Computed values

formula; symmetry; system; method; density of electronic states g(E) within roughly 0.4 eV on either side of the Fermi level [states/eV per atom]
Pt3NiSi4; P21/m; Cu substituting for Si (next to 1 Ni, 5 Pt and 2 Si), 12.5% Cu; PBEsol; 0.269